Q: What does DFT-r2SCAN give for Mg7ZnIn12 [P-1]?
A: The maximum ρλ over the transport axes is 13.6 ×10⁻¹⁶ Ω m².

Task: estimate the DFT-r2SCAN result for YAgSb2 [P4/nmm].
Answer: maximum ρλ over the transport axes 76.6 ×10⁻¹⁶ Ω m²

Task: estimate the DFT-r2SCAN result for Y3Ir2Ga7 [Cmmm].
Answer: maximum ρλ over the transport axes 60.3 ×10⁻¹⁶ Ω m²

Q: What does DFT-r2SCAN give for Sr2PdZn7 [P-4m2]?
A: The maximum ρλ over the transport axes is 21.0 ×10⁻¹⁶ Ω m².

Task: estimate the DFT-r2SCAN result for ZrNi6Al [P4/mmm].
Answer: maximum ρλ over the transport axes 22.9 ×10⁻¹⁶ Ω m² and spin polarization of the current 5 %

Q: What does r²SCAN+rVV10 give for ZrTe3 [Cmcm]?
A: The maximum ρλ over the transport axes is 349 ×10⁻¹⁶ Ω m².

Task: estimate the DFT-r2SCAN result for La6FeAu2 [P21/c].
Answer: maximum ρλ over the transport axes 36.5 ×10⁻¹⁶ Ω m²

Task: estimate the DFT-r2SCAN result for Ni4PdPt4 [I4/mmm].
Answer: maximum ρλ over the transport axes 7.52 ×10⁻¹⁶ Ω m² and spin polarization of the current 35 %

Q: What does DFT-r2SCAN give for La2NiAg [P4/mmm]?
A: The maximum ρλ over the transport axes is 11.0 ×10⁻¹⁶ Ω m².

Task: estimate the DFT-r2SCAN result for CuAu7Ga2Sb2 [I4/mmm].
Answer: maximum ρλ over the transport axes 50.5 ×10⁻¹⁶ Ω m²

Task: estimate the DFT-r2SCAN result for Sc3Ni2Ga [P4/mmm].
Answer: maximum ρλ over the transport axes 14.4 ×10⁻¹⁶ Ω m²

Q: What does DFT-r2SCAN give for Ti3Nb2MoB4 [Amm2]?
A: The maximum ρλ over the transport axes is 15.6 ×10⁻¹⁶ Ω m².

Task: estimate the DFT-r2SCAN result for Sc4CoSb [C2/c].
Answer: maximum ρλ over the transport axes 127 ×10⁻¹⁶ Ω m² and spin polarization of the current -26 %

Task: estimate the DFT-r2SCAN result for Ti3CoPt2 [P4/mmm].
Answer: maximum ρλ over the transport axes 33.2 ×10⁻¹⁶ Ω m² and spin polarization of the current 18 %

Q: What does DFT-r2SCAN give for CeCuGa3 [I4mm]?
A: The maximum ρλ over the transport axes is 25.4 ×10⁻¹⁶ Ω m².

Task: estimate the DFT-r2SCAN result for Au4In3Sn [I4/mmm].
Answer: maximum ρλ over the transport axes 9.56 ×10⁻¹⁶ Ω m²